{"formula": "SrCaPtAu", "sg": "F-43m", "case": "(110) surface, 5.1 Å film", "xc": "TM", "remark": "doubtful", "workfunction [eV]": 2.5}
{"formula": "SnTi4C2Se(11-20)", "sg": "P-6m2, No. 187", "case": "8.0 Å slab", "xc": "DFT (LDA)", "workfunction [eV]": 4.1}
{"formula": "iron gallium sulfide (Fe2Ga2S5)", "sg": "P-3m1, No. 164", "case": "ultrathin sheet, N = 2 layers", "xc": "rVV10", "remark": "not the ground state", "workfunction [eV]": 4.5}
{"formula": "Ti-Ni-Bi compound Ti4NiBi2", "sg": "I4/mcm, No. 140", "case": "(100) slab, 10.5 Å slab", "xc": "hybrid DFT (HSE06)", "workfunction [eV]": 4.4}